Simulation summary

DFT (PBE) predicts that ordered Sn₀.₂₅Si₀.₂₅Ge₀.₅ [Pm] has an average DOS within approximately ±0.4 eV of the Fermi level of 0.084 states/eV per atom.